Li2La4AgAuO4Se4 (#121); MACE-MPA-0 (machine-learned potential); shear modulus (Hill average): 29.38 GPa; Young's modulus (Hill average): 77.19 GPa; highest zone-centre vibration of the computed cell: 490.4 cm⁻¹; energy of mixing from LiLa2AgO2Se2 and LiLa2AuO2Se2 in the P-4m2 structure: -0.860 meV/atom; Poisson's ratio (Hill average): 0.314; longitudinal speed of sound in a polycrystal: 4.031 km/s
Ag3Cu7 (P4/mmm); HSE06; calculated band gap: 0.00 eV
WMo2Cr (110) (#216), slab thickness = 4.3 Å; PBEsol (remark: doubtful); work function: 4.54 eV
Co3PtNi2, (100) film, about 11 Å thick (on the ordered crystal's own axes), with Cu for the outermost Ni; HSE06; net magnetic moment: 1.24 μB per atom
VCuAl (#129), W_V, sublattice concentration 1/8; r2SCAN+SOC; density of states within about 0.4 eV of the Fermi level: 0.489 states/eV per atom
Ca2MgAg3 (P-3m1), (10-10) surface, 4.3 Å film; vdW-DF2 (remark: doubtful: it includes the strain energy of another functional's geometry); surface energy: 0.74 J/m²
In4Ga3As4Sb3 (#8); r2SCAN; lattice constant a: 7.497 Å; lattice constant b: 4.328 Å; lattice constant c: 24.96 Å
Np2Pd2In (#127), Ga_In, sublattice concentration 1/6; PBEsol (remark: not the ground state); substitution energy: -0.06 eV
Ta3Al2C (#213), Sn_Al, sublattice concentration 1/8; N12; calculated gap between filled and empty levels: 0.000 eV
Mg2ScZn9 (#12), neutral B_i, 36 atoms/cell; LDA; density of states within about 0.4 eV of the Fermi level: 0.343 states/eV per atom
RuPt8 (#139), Pd_Pt (next to 10 Pt and 2 Ru), sublattice concentration 1/24; PBEsol; density of states within about 0.4 eV of the Fermi level: 1.503 states/eV per atom
Sr4SbBr5 (C2/m), (010) surface, 9.2 Å film; HSE06; mean distance to the nearest neighbour: 3.042 Å; distance between the film's outermost nuclei: 7.735 Å; shortest distance between two atoms: 2.942 Å
SnGeSSe3 (#8), two-dimensional structure, thickness of 2 layers; r2SCAN+D3(BJ) (remark: doubtful); electron affinity: 5.51 eV
Sr2Cu2CoO2Se2 (100) (#139), slab thickness = 5.8 Å; HSE06 (remark: doubtful); electron affinity: 2.86 eV
InGa2Al5As8 (Cm), B substituting for Al (site 1 of 5), 1 in 10; PBEsol; substitution energy: 2.04 eV
Al3BNAs3 (#1); r2SCAN; density of states within about 0.4 eV of the Fermi level: 0.042 states/eV per atom